HSEsol predicts that CaO8Sb2Sn (C2/m, No. 12) has a computed direct band gap of 2.372 eV. TASK predicts that HgSSeZn (P3m1, No. 156) ((10-10) plane strained biaxially by -4.5%, remaining dimensions unchanged) has a computed direct band gap of 1.523 eV. MS2 predicts that a sheet of CdI2 has a computed direct band gap of 3.016 eV. sX-LDA gives LaRbS2 (R-3m, No. 166) a computed direct band gap of 3.140 eV and a hole effective mass mh* harmonically averaged over directions of 0.708 m_0.